GaN, Ga-site vacancy adjacent to Si incorporated on the Ga sublattice, net spin 1 μB at charge -1 and 0 μB at charge -2 by DFT (r2SCAN) (remark: this method missed its lab check) -> (-/2-) CTL above the VBM 1.39 eV, (-/2-) CTL below the CBM 0.97 eV